{"compound": "triclinic Si4AsN3O2", "space_group": "No. 1", "method": "HSE06", "remark": "doubtful: the cell and its end members may not have kept one structure", "energy of mixing ΔE_mix (reference states: Si2N2O and Si2As2O, both in space group Cmc21) [meV per atom]": 192.3}
{"compound": "triclinic Si4As3NO2", "space_group": "No. 1", "method": "HSE06", "remark": "doubtful: the cell and its end members may not have kept one structure", "energy of mixing ΔE_mix (reference states: Si2N2O and Si2As2O, both in space group Cmc21) [meV per atom]": 115.5}